Simulation summary

Fe4Co5 [I4/mmm]
functional: DFT-LDA
remark: doubtful: it includes the strain energy of another functional's geometry
ΔEf: 0.09 eV per atom

IrRhCo2 [I-4m2], neutral Co vacancy (site 2 of 2), 36-atom cell
functional: r²SCAN
mean outward displacement of first-shell atoms from the defect site: -0.018 Å
maximum change in position of a host atom: 0.056 Å

Pt5Se8Te2 [P3m1], As substituting for Se (site 5 of 8), 1 in 24
functional: rVV10
DOS within ~0.4 eV of EF: 0.330 states/eV per atom

Y2Cu2Ga [C2/c], (010) surface, 5.4 Å film
functional: r²SCAN
surface formation energy: 1.32 J m⁻²

lanthanum iron nickel oxide La4FeNiO8 [No. 12]
functional: N12
remark: doubtful: it includes the strain energy of another functional's geometry
ΔEf: -2.64 eV per atom

LaNiO3 [R-3c], Sc substituting for Ni, 1 in 8
functional: r²SCAN
DOS within ~0.4 eV of EF: 0.109 states/eV per atom
spin polarization near the Fermi level: 92.72 %
net μ_spin per cell: 7 μB
largest atomic spin magnetic moment: 1.237 μB

dirhodium trioxide(II), (100) surface plane, film thickness 7.2 Å
functional: CHGNet 0.3.0 (machine-learned potential)
surface formation energy: 0.63 J m⁻²

InGa2AlO6 [C2/c], (010) surface, 9.0 Å film
functional: vdW-DF2
calculated energy band gap: 1.21 eV

magnesium ruthenium cobalt silicide MgRuCoSi [No. 216], (110) surface plane, film thickness 8.2 Å
functional: vdW-DF-cx
remark: doubtful: it includes the strain energy of another functional's geometry
surface formation energy: 2.11 J m⁻²

Hf4Se [I-42d], (100) surface, 4.1 Å film
functional: r²SCAN
DOS within ~0.2 eV of EF: 0.930 states/eV per atom

tantalum ruthenium germanide TaRu2Ge [No. 139], (100) surface plane, film thickness 8.3 Å
functional: HSE
DOS within ~0.2 eV of EF: 0.621 states/eV per atom

Mg5In intermetallic [No. 38], (100) surface plane, film thickness 4.8 Å
functional: GGA-PBEsol
WF: 3.73 eV

iron germanide Fe13Ge3 [No. 221]
functional: r²SCAN
DOS within ~0.4 eV of EF: 0.643 states/eV per atom
spin polarization near the Fermi level: -43.52 %
largest atomic spin magnetic moment: 2.873 μB

Ta3CSe3, V_Ta× defect in a sheet, 28-atom supercell, referenced to the pure elements
functional: GGA-PBEsol
formation energy E_f: 4.21 eV

ruthenium antimonide RuSb [No. 62], (010) surface plane, film thickness 9.5 Å
functional: HSE
remark: doubtful: it includes the strain energy of another functional's geometry
surface formation energy: 1.74 J m⁻²

ScHfAg4 [P4/mmm]
functional: GGA-PBEsol
average volume per atom: 18.0 Å3/atom

hafnium molybdenum tungsten oxide HfMoWO9 [No. 99]
functional: r²SCAN
remark: doubtful: two programs disagree under PBEsol
DOS within ~0.4 eV of EF: 0.305 states/eV per atom

V6Cr3MoAl2 [I4mm]
functional: r²SCAN
calculated energy band gap: 0.00 eV

gold cobalt sulfide AuCoS2 [No. 13], Ag_Au defect, 1 out of 8
functional: r²SCAN
ΔE_sub: -0.11 eV

rubidium manganese sulfide RbMn5S8 [No. 12]
functional: GGA-PBEsol
average volume per atom: 16.2 Å3/atom

Zn3Cd3Se5Te [No. 8]
functional: r²SCAN
unit cell dimension a: 14.07 Å
lattice parameter b: 4.220 Å
unit-cell parameter c: 11.93 Å

Au3Ag5In4 intermetallic [No. 156]
functional: r²SCAN
unit cell dimension a: 3.182 Å
unit-cell parameter c: 26.83 Å

palladium nickel fluoride PdNiF6 [No. 148], (11-20) surface plane, film thickness 12.3 Å
functional: r²SCAN
net magnetization: 0.25 μB/atom

SnSi3C2Ge2 [Fmm2]
functional: DFT-LDA
remark: doubtful: it includes the strain energy of another functional's geometry
ΔEf: 0.37 eV per atom

indium gallium aluminum phosphide In2GaAl3P6 [No. 6]
functional: r²SCAN
unit cell dimension a: 6.875 Å
lattice parameter b: 3.966 Å
unit-cell parameter c: 9.726 Å

SiGe [Pmm2], neutral Si vacancy (site 4 of 5), 64-atom cell, Ge-rich
functional: WC
remark: doubtful: it includes the strain energy of another functional's geometry
formation energy E_f: 2.79 eV

ordered In0.5Ga0.5Al2NP2 [No. 8]
functional: HSE
ΔEf: -0.63 eV per atom

cadmium tin oxide Cd6SnO8 [No. 225]
functional: r²SCAN
unit cell dimension a: 9.370 Å

Ga2Al2Mn3YO12 [No. 12]
functional: vdW-DF-cx+U
remark: not the ground state
largest atomic spin magnetic moment: 3.870 μB

ordered ZnSn0.5Si0.5N2 (010) [No. 31], film thickness 11.2 Å
functional: HSE
E_vac − E_VBM: 5.87 eV

Ta2CN [No. 187], V_N× defect, 36-atom supercell, referenced to the pure elements
functional: PET-OMat-S (machine-learned potential)
formation energy E_f: 4.05 eV

tantalum molybdenum nitride TaMoN2 [No. 164], (11-20) surface plane, film thickness 4.3 Å
functional: r²SCAN
avg. NN distance rNN: 2.111 Å
separation of the film's two opposite outermost atomic planes: 2.733 Å
minimum distance between any two atoms: 2.097 Å